Calculated properties

Formula & System & Method & Remark & Result \\
\hline
the reaction MoO(OH)Br2* → MoO2Br2* + H* on Si-terminated hexagonal MoSi2(10-11) & - & harmonic transition-state theory on r2SCAN+rVV10//rev-vdW-DF2 & the same calculation in rev-vdW-DF2 missed its lab check on barriers & log10 of the forward rate constant in s⁻¹ (200 °C) 8.1; log10 of the forward rate constant in s⁻¹ (300 °C) 8.9; log10 of the forward rate constant in s⁻¹ (400 °C) 9.5; log10 of the backward rate constant in s⁻¹ (300 °C, per site at unit coverages) 1.8 \\
dissociation of Mo(NH₃)F₆* into MoF₆* and NH₃* on Mo/N-terminated β-Mo₂N(001) & - & harmonic transition-state theory on rev-vdW-DF2 & this method missed its lab check on barriers & log10 of the forward rate constant in s⁻¹ (200 °C) 4.4; log10 of the forward rate constant in s⁻¹ (300 °C) 6.2; log10 of the forward rate constant in s⁻¹ (400 °C) 7.4 \\
SiCl₃I(ads) → SiCl₂I(ads) + Cl(ads) on Si-terminated RhSi(011) (MnP type, axes b < a < c) & - & harmonic transition-state theory on optB88-vdW//rev-vdW-DF2 & the same calculation in rev-vdW-DF2 missed its lab check on barriers; further bonds break past the saddle & log10 of the forward rate constant in s⁻¹ (200 °C) 9.9; log10 of the forward rate constant in s⁻¹ (300 °C) 10.4; log10 of the forward rate constant in s⁻¹ (400 °C) 10.8; log10 of the backward rate constant in s⁻¹ (300 °C, per site at unit coverages) -2.3; log10 of the reaction probability per collision from the gas (300 °C) -0.3 \\
elementary step H₂* → 2H* on Ru(0001) in the presence of 9.8 CO* per nm² & A = 1.02 nm² & harmonic transition-state theory on optB88-vdW//rev-vdW-DF2 & the same calculation in rev-vdW-DF2 missed its lab check on clean surfaces' barriers & log10 of the forward rate constant in s⁻¹ (200 °C) 12.6; log10 of the forward rate constant in s⁻¹ (300 °C) 12.7; log10 of the forward rate constant in s⁻¹ (400 °C) 12.8; log10 of the backward rate constant in s⁻¹ (300 °C, per site at unit coverages) 7.4; log10 of the reaction probability per collision from the gas (300 °C, if the layer doesn't block it) -0.2 \\
CH₃C(CH)OH(a) → CH₃C(CH)O(a) + H(a) on the Ir(111) facet & - & harmonic transition-state theory on RPBE//rev-vdW-DF2 & - & log10 of the forward rate constant in s⁻¹ (200 °C) 12.8; log10 of the forward rate constant in s⁻¹ (300 °C) 13.0; log10 of the forward rate constant in s⁻¹ (400 °C) 13.1; log10 of the backward rate constant in s⁻¹ (300 °C, per site at unit coverages) 5.5 \\
the reaction NH3* + Cl* → NH2* + HCl* on Co/Si-terminated CoSi(100) & - & harmonic transition-state theory on rev-vdW-DF2 & this method missed its lab check on barriers & log10 of the forward rate constant in s⁻¹ (200 °C, per site at unit coverages) 1.8; log10 of the forward rate constant in s⁻¹ (300 °C, per site at unit coverages) 3.6; log10 of the forward rate constant in s⁻¹ (400 °C, per site at unit coverages) 5.0; log10 of the backward rate constant in s⁻¹ (300 °C, per site at unit coverages) 11.2 \\
CH₃C(a) → CH₂C(a) + H(a) on the Co(0001) facet & - & harmonic transition-state theory on r2SCAN+rVV10//rev-vdW-DF2 & the same calculation in rev-vdW-DF2 missed its lab check on barriers & log10 of the forward rate constant in s⁻¹ (200 °C) 6.2; log10 of the forward rate constant in s⁻¹ (300 °C) 7.2; log10 of the forward rate constant in s⁻¹ (400 °C) 8.0; log10 of the backward rate constant in s⁻¹ (300 °C, per site at unit coverages) 7.4 \\
the reaction Ni(acac)* → Ni* + acac* on Al/Ni-terminated NiAl(110) & acac: acetylacetonate & harmonic transition-state theory on rev-vdW-DF2 & this method missed its lab check on barriers & log10 of the forward rate constant in s⁻¹ (200 °C) 6.1; log10 of the forward rate constant in s⁻¹ (300 °C) 7.3; log10 of the forward rate constant in s⁻¹ (400 °C) 8.2; log10 of the backward rate constant in s⁻¹ (300 °C, per site at unit coverages) 9.2 \\
the reaction Ti(N(CH3)2)2(NH)Cl* → Ti(N(CH3)2)2(HCl)N* on N/Ti-terminated TiN(100) & - & harmonic transition-state theory on optB88-vdW//rev-vdW-DF2 & the same calculation in rev-vdW-DF2 missed its lab check on barriers; probably too high; no saddle, and the path may rise further & log10 of the forward rate constant in s⁻¹ (200 °C) -38.1; log10 of the forward rate constant in s⁻¹ (300 °C) -28.7; log10 of the forward rate constant in s⁻¹ (400 °C) -22.0 \\
conversion of adsorbed ScHI₂ and adsorbed hydrogen into adsorbed ScI₂ and adsorbed H₂ on Al/Sc-terminated Al₃Sc(111) & - & harmonic transition-state theory on rev-vdW-DF2 & this method missed its lab check on barriers; the saddle is only one stage's, and another may be higher; DFT didn't follow the whole path & log10 of the forward rate constant in s⁻¹ (200 °C, per site at unit coverages) 5.1; log10 of the forward rate constant in s⁻¹ (300 °C, per site at unit coverages) 6.5; log10 of the forward rate constant in s⁻¹ (400 °C, per site at unit coverages) 7.5; log10 of the backward rate constant in s⁻¹ (300 °C, per site at unit coverages) 10.7 \\
the reaction SiH4* + Cl* → SiH3* + HCl* on Ni/Si-terminated NiSi(010) (axes b < a < c) & - & harmonic transition-state theory on RPBE//rev-vdW-DF2 & - & log10 of the forward rate constant in s⁻¹ (200 °C, per site at unit coverages) 0.9; log10 of the forward rate constant in s⁻¹ (300 °C, per site at unit coverages) 3.1; log10 of the forward rate constant in s⁻¹ (400 °C, per site at unit coverages) 4.6 \\
BH* → B* + H* on O-precovered Mo(110) (8.0 O/nm²) & A = 1.12 nm² & harmonic transition-state theory on RPBE//rev-vdW-DF2 & the barrier may be too high, as the path starts above the reactants' lowest state & log10 of the forward rate constant in s⁻¹ (200 °C) 6.5; log10 of the forward rate constant in s⁻¹ (300 °C) 7.6; log10 of the forward rate constant in s⁻¹ (400 °C) 8.4; log10 of the backward rate constant in s⁻¹ (300 °C, per site at unit coverages) 9.7 \\
cyclo[CH(SiI₃)CHCHCHCH]* ⟶ (Cp)* + SiI₃* on Mo₃Si(110) with Si termination & - & harmonic transition-state theory on optB88-vdW//rev-vdW-DF2 & the same calculation in rev-vdW-DF2 missed its lab check on barriers & log10 of the forward rate constant in s⁻¹ (200 °C) 8.6; log10 of the forward rate constant in s⁻¹ (300 °C) 9.3; log10 of the forward rate constant in s⁻¹ (400 °C) 9.9; log10 of the backward rate constant in s⁻¹ (300 °C, per site at unit coverages) 3.9; log10 of the reaction probability per collision from the gas (300 °C) 0.0 \\
the reaction W(N(CH3)2)* → W* + N(CH3)2* on Si-terminated tetragonal WSi2(112) & - & harmonic transition-state theory on RPBE//rev-vdW-DF2 & the saddle has no imaginary mode on a rigid slab; the barrier may be too low, as DFT didn't follow the whole path & log10 of the forward rate constant in s⁻¹ (200 °C) -5.6; log10 of the forward rate constant in s⁻¹ (300 °C) -2.7; log10 of the forward rate constant in s⁻¹ (400 °C) -0.6; log10 of the backward rate constant in s⁻¹ (300 °C, per site at unit coverages) 4.3 \\
CH₃C(O)NCH₂* + O* → CH₃C(O)NCH* + OH* step on the (111) surface of Cu & - & harmonic transition-state theory on RPBE//rev-vdW-DF2 & - & log10 of the forward rate constant in s⁻¹ (200 °C, per site at unit coverages) 4.3; log10 of the forward rate constant in s⁻¹ (300 °C, per site at unit coverages) 5.9; log10 of the forward rate constant in s⁻¹ (400 °C, per site at unit coverages) 7.0; log10 of the backward rate constant in s⁻¹ (300 °C, per site at unit coverages) 6.9 \\
reaction Ru(CO)* → Ru* + CO* on Ru/Si-terminated CsCl-type RuSi(110) & - & harmonic transition-state theory on optB88-vdW//rev-vdW-DF2 & the same calculation in rev-vdW-DF2 missed its lab check on barriers & log10 of the forward rate constant in s⁻¹ (200 °C) 6.9; log10 of the forward rate constant in s⁻¹ (300 °C) 7.8; log10 of the forward rate constant in s⁻¹ (400 °C) 8.5; log10 of the backward rate constant in s⁻¹ (300 °C, per site at unit coverages) 10.1 \\
splitting of chemisorbed SiClF₂ into adsorbed SiClF and a fluorine adatom on Si-terminated C54-type TiSi₂(111) & - & harmonic transition-state theory on optB88-vdW//rev-vdW-DF2 & the same calculation in rev-vdW-DF2 missed its lab check on barriers & log10 of the forward rate constant in s⁻¹ (200 °C) 7.7; log10 of the forward rate constant in s⁻¹ (300 °C) 8.5; log10 of the forward rate constant in s⁻¹ (400 °C) 9.1; log10 of the backward rate constant in s⁻¹ (300 °C, per site at unit coverages) 11.8 \\
the reaction Ta(CH3O)2N* + H* → Ta(CH3O)N* + CH3OH* on N-terminated ε-TaN(10-11) & - & harmonic transition-state theory on r2SCAN+rVV10//rev-vdW-DF2 & the same calculation in rev-vdW-DF2 missed its lab check on barriers; the saddle is only one stage's, and another may be higher; DFT didn't follow the whole path & log10 of the forward rate constant in s⁻¹ (200 °C, per site at unit coverages) -13.6; log10 of the forward rate constant in s⁻¹ (300 °C, per site at unit coverages) -8.8; log10 of the forward rate constant in s⁻¹ (400 °C, per site at unit coverages) -5.4; log10 of the backward rate constant in s⁻¹ (300 °C, per site at unit coverages) 8.8 \\
reaction RhCp(CO)2* → Rh(cyclo[CCHCHCHCH])(CO)2* + H* on Rh(111) precovered with 1.3 (Cp) per nm² & A = 1.57 nm² & harmonic transition-state theory on r2SCAN+rVV10//rev-vdW-DF2 & the same calculation in rev-vdW-DF2 missed its lab check on clean surfaces' barriers; it may split as it lands; the barrier may be too high, as the path starts above the reactants' lowest state; the slab's lower magnetic state isn't used; may be too fast, as any rise to the separated fragments isn't counted & log10 of the forward rate constant in s⁻¹ (200 °C) 8.8; log10 of the forward rate constant in s⁻¹ (300 °C) 9.5; log10 of the forward rate constant in s⁻¹ (400 °C) 10.0 \\
reaction Ni(PF3)* → Ni* + PF3* on Ni-terminated δ-Ni2Si(100) (axes b < a < c) & - & harmonic transition-state theory on rev-vdW-DF2 & this method missed its lab check on barriers & log10 of the forward rate constant in s⁻¹ (200 °C) 5.7; log10 of the forward rate constant in s⁻¹ (300 °C) 6.9; log10 of the forward rate constant in s⁻¹ (400 °C) 7.8; log10 of the backward rate constant in s⁻¹ (300 °C, per site at unit coverages) 6.9 \\
the reaction CH2CH2OH* → CH2CHOH* + H* on Ni(111) & - & harmonic transition-state theory on rev-vdW-DF2 & this method missed its lab check on barriers & log10 of the forward rate constant in s⁻¹ (200 °C) 10.4; log10 of the forward rate constant in s⁻¹ (300 °C) 10.8; log10 of the forward rate constant in s⁻¹ (400 °C) 11.1; log10 of the backward rate constant in s⁻¹ (300 °C, per site at unit coverages) 6.3 \\
CH₃CH₂CH₂CH₃(a) → CH₃CH₂CH₂CH₂(a) + H(a) on the Pt(111) facet & - & harmonic transition-state theory on optB88-vdW//rev-vdW-DF2 & the same calculation in rev-vdW-DF2 missed its lab check on barriers & log10 of the forward rate constant in s⁻¹ (200 °C) 4.9; log10 of the forward rate constant in s⁻¹ (300 °C) 6.2; log10 of the forward rate constant in s⁻¹ (400 °C) 7.1; log10 of the backward rate constant in s⁻¹ (300 °C, per site at unit coverages) 6.1; log10 of the reaction probability per collision from the gas (300 °C) -3.7 \\
Al(CH₃)₂_ads + WCl₅_ads → Al(CH₃)₂Cl_ads + WCl₄_ads over W(110) & - & harmonic transition-state theory on RPBE//rev-vdW-DF2 & close to its periodic image, so may depend on the cell's size; only an estimate, as no saddle converged; further bonds break past the saddle & log10 of the forward rate constant in s⁻¹ (200 °C, per site at unit coverages) 8.7; log10 of the forward rate constant in s⁻¹ (300 °C, per site at unit coverages) 9.3; log10 of the forward rate constant in s⁻¹ (400 °C, per site at unit coverages) 9.7; log10 of the backward rate constant in s⁻¹ (300 °C, per site at unit coverages) 5.9 \\
CH₃N(CH₃)CH₂CHN(CH)CH₃(ads) → CH₃N(CH₃)CH₂CHN(C)CH₃(ads) + H(ads) on CoAl(110) with mixed Al/Co termination & - & harmonic transition-state theory on r2SCAN+rVV10//rev-vdW-DF2 & the same calculation in rev-vdW-DF2 missed its lab check on barriers; the slab's lower magnetic state isn't used & log10 of the forward rate constant in s⁻¹ (200 °C) 9.9; log10 of the forward rate constant in s⁻¹ (300 °C) 10.5; log10 of the forward rate constant in s⁻¹ (400 °C) 11.0; log10 of the backward rate constant in s⁻¹ (300 °C, per site at unit coverages) 4.1 \\
reaction SiI3CH3* → SiI2CH3* + I* on Si-terminated ZrSi2(021) (axes c < a < b) & - & harmonic transition-state theory on RPBE//rev-vdW-DF2 & the reactant is unbound in this method, so this means little & log10 of the forward rate constant in s⁻¹ (200 °C) 13.0; log10 of the forward rate constant in s⁻¹ (300 °C) 13.0; log10 of the forward rate constant in s⁻¹ (400 °C) 13.0 \\
splitting of chemisorbed AlHCl into adsorbed AlH and a chlorine adatom on Al-terminated θ-CuAl₂(001) & - & harmonic transition-state theory on r2SCAN+rVV10//rev-vdW-DF2 & the same calculation in rev-vdW-DF2 missed its lab check on barriers & log10 of the forward rate constant in s⁻¹ (200 °C) 6.9; log10 of the forward rate constant in s⁻¹ (300 °C) 7.8; log10 of the forward rate constant in s⁻¹ (400 °C) 8.5; log10 of the backward rate constant in s⁻¹ (300 °C, per site at unit coverages) 8.6 \\
*Ta(CH₃)₂Cl₂ → *Ta(CH₃)₂Cl + *Cl on TaSi₂(10-12) (Si-terminated) & - & harmonic transition-state theory on rev-vdW-DF2 & this method missed its lab check on barriers; the surface itself rearranges & log10 of the forward rate constant in s⁻¹ (200 °C) 8.1; log10 of the forward rate constant in s⁻¹ (300 °C) 8.9; log10 of the forward rate constant in s⁻¹ (400 °C) 9.4; log10 of the backward rate constant in s⁻¹ (300 °C, per site at unit coverages) 2.8 \\
decomposition of surface-bound CH₂NH₂ to surface-bound CH₂ and NH₂ on silicon-terminated NiSi₂(111) & - & harmonic transition-state theory on r2SCAN+rVV10//rev-vdW-DF2 & the same calculation in rev-vdW-DF2 missed its lab check on barriers & log10 of the forward rate constant in s⁻¹ (200 °C) 2.7; log10 of the forward rate constant in s⁻¹ (300 °C) 4.5; log10 of the forward rate constant in s⁻¹ (400 °C) 5.7; log10 of the backward rate constant in s⁻¹ (300 °C, per site at unit coverages) 0.3 \\
the reaction Co(NO)* → Co* + NO* on Si-terminated CoSi2(111) precovered with 2.7 Co per nm² & 1.12 nm² cell & harmonic transition-state theory on optB88-vdW//rev-vdW-DF2 & the same calculation in rev-vdW-DF2 missed its lab check on clean surfaces' barriers; the program warned about an electronic state & log10 of the forward rate constant in s⁻¹ (200 °C) -2.3; log10 of the forward rate constant in s⁻¹ (300 °C) 0.3; log10 of the forward rate constant in s⁻¹ (400 °C) 2.2; log10 of the backward rate constant in s⁻¹ (300 °C, per site at unit coverages) -0.4 \\
*Al(C₂H₅)Br → *Al(C₂H₅) + *Br on Al₃Ta(110) (Al-terminated) & - & harmonic transition-state theory on r2SCAN+rVV10//rev-vdW-DF2 & the same calculation in rev-vdW-DF2 missed its lab check on barriers; the saddle has no imaginary mode on a rigid slab & log10 of the forward rate constant in s⁻¹ (200 °C) 8.2; log10 of the forward rate constant in s⁻¹ (300 °C) 9.0; log10 of the forward rate constant in s⁻¹ (400 °C) 9.6; log10 of the backward rate constant in s⁻¹ (300 °C, per site at unit coverages) 12.7 \\
the reaction MoH* → Mo* + H* on Si-terminated Mo5Si3(110) & - & harmonic transition-state theory on r2SCAN+rVV10//rev-vdW-DF2 & the same calculation in rev-vdW-DF2 missed its lab check on barriers; the saddle has no imaginary mode on a rigid slab; DFT didn't follow the whole path & log10 of the forward rate constant in s⁻¹ (200 °C) 12.1; log10 of the forward rate constant in s⁻¹ (300 °C) 12.3; log10 of the forward rate constant in s⁻¹ (400 °C) 12.5 \\